Computed values

## the reaction AlHF2* → AlHF* + F* on Ru(0001)
rev-vdW-DF2 results
remark: this method puts whole depositions too far uphill
reaction energy E_rxn, non-interacting separate adsorbates: 0.84 eV

## the reaction BHBr* → BBr* + H* on Mo(321)
r2SCAN+rVV10//rev-vdW-DF2 results
remark: not checked against measurements
reaction energy E_rxn, non-interacting separate adsorbates: -0.84 eV

## the reaction Co(C2H4)Cl* → CoCl* + C2H4* on Co(0001)
optB88-vdW//rev-vdW-DF2 results
remark: this method puts whole depositions too far uphill
reaction energy E_rxn, non-interacting separate adsorbates: 0.24 eV

## non-crystalline SiO2 with 4.1 surface OH groups per square nanometer, reaction O-H* + IMe → O* and (IMe·H)* (IMe = 1,3-dimethylimidazol-2-ylidene), in-plane cell area 1.45 nm²
ωB97M-V//r2SCAN+rVV10 with a CCSD(T) cluster correction results
remark: not checked against measurements; one patch of a glass that a learned potential made; the reference surface relaxed to a lower form; the slab has a lower form
energy of the adsorbed products relative to the separated reactants: -2.01 eV

## CH3N(CH2)CH3* dissociation to CH3N(CH)CH3* + H* at the (111) surface of rhodium
optB88-vdW//rev-vdW-DF2 results
remark: not checked against measurements
reaction energy E_rxn, non-interacting separate adsorbates: -0.08 eV

## AlH(CH3)2Br* -> AlH(CH3)2* + Br* on γ-TiAl(110) with Al termination
RPBE//rev-vdW-DF2 results
remark: this method puts whole depositions too far uphill; a bond is so stretched that an adsorbate may be little more than its pieces
reaction energy E_rxn, non-interacting separate adsorbates: -0.05 eV

## reaction Mo(N(CH3)2)* → Mo* + N(CH3)2* on Mo/N-terminated β-Mo2N(001)
rev-vdW-DF2 results
remark: this method puts whole depositions too far uphill
reaction energy E_rxn, non-interacting separate adsorbates: 0.54 eV

## reaction BC* → B* + C* on Ni-terminated δ-Ni2Si(100) (axes b < a < c)
r2SCAN+rVV10//rev-vdW-DF2 results
remark: not checked against measurements
reaction energy E_rxn, non-interacting separate adsorbates: 0.56 eV

## Si(100)-(2×1) passivated with one Cl per dimer atom (two per dimer), etch step (*Si)GeCl3 → *SiCl + GeCl2(g) (GeCl2 leaving; once the site has reacted with 2 Cl2; Ge in place of the reacting Si atom), 1.18 nm² slab cell
HSE06-D3(BJ)//r2SCAN+rVV10 results
remark: r2SCAN+rVV10 missed its lab check on desorption; includes the strain of a crowded layer
overall reaction energy to the desorbed products: -0.25 eV
product desorption energy: 0.48 eV

## clean Cu(111), reaction C4H9S* + H2 → BuSH + H* at a full inhibitor layer of butanethiol (bound by BuSH → C4H9S* + ½ H2; 6.1 per nm²), in-plane cell area 1.48 nm²
RPBE//r2SCAN+rVV10 results
remark: r2SCAN+rVV10 missed its lab check on layers' densities and losses
energy of the adsorbed products relative to the separated reactants: 0.95 eV
reaction energy to the fully separated products, referenced to the separated reactants: -0.39 eV
E(separated products) − E(separated reactants), with the surface annealed: -0.58 eV
desorption energy of the gaseous by-product: -1.34 eV

## clean (10-10) face of GaN in which one indium atom occupies the nearest like surface site sharing no bond with the reaction site, reaction NH3(g) → NH2* + H* (dissociative adsorption; NH2 goes to the Ga atom and H to the N atom) at two bonded surface atoms (bare Ga and bare N), in-plane supercell area 1.32 nm²
rev-vdW-DF2//r2SCAN+rVV10 results
remark: not checked against measurements
ΔE_rxn from the separated reactants to the product: -2.39 eV

## the reaction CCHO* → HCO* + C* on Ir(111)
optB88-vdW//rev-vdW-DF2 results
remark: not checked against measurements
reaction energy E_rxn, non-interacting separate adsorbates: -0.05 eV

## silicon-rich a-SiN:H ([H] = 13 at.%, cell composition Si52N56H16), reaction Si-N + NH3 → Si-NH2 + H-N of one molecule with one Si-N bond, lowest value found among bonds of this type
PBE0-D3(BJ) on r2SCAN+rVV10 geometries results
remark: the same calculation in r2SCAN+rVV10 missed its lab check on reaction energies; the glass is a bond-switching model
reaction energy relative to the gas-phase molecule and the pristine glass (negative = exothermic): -1.00 eV

## 2×1-reconstructed Si(001), otherwise H-terminated, reaction SiH2CH3* + H* → SiH2* + CH4(g) (elimination from an adsorbed fragment; the group's CH3 leaves with the other site's H) at the two atoms of one dimer (Ge-SiH2CH3 and Ge-H), in-plane supercell area 2.36 nm²
ωB97M-V//r2SCAN+rVV10 with a CCSD(T) cluster correction results
remark: not checked against measurements; the path's product lies well above the lowest
reaction energy with products at infinite separation: 1.93 eV
ΔE_r to the adsorbed product state, prior to desorption: 1.81 eV
desorption energy of the gaseous product: 0.13 eV

## CH3NH2(ads) → CH2NH2(ads) + H(ads) on Si-terminated CoSi2(111)
optB88-vdW//rev-vdW-DF2 results
remark: not checked against measurements
reaction energy E_rxn, non-interacting separate adsorbates: 0.62 eV

## elementary step Al(CH3)2ClI(ads) + Cu(ads) → Al(CH3)ClI(ads) + Cu(CH3)(ads) on θ-CuAl2(001) with Al termination
optB88-vdW//rev-vdW-DF2 results
remark: this method puts whole depositions too far uphill; the surface itself rearranges
reaction energy E_rxn, non-interacting separate adsorbates: -0.05 eV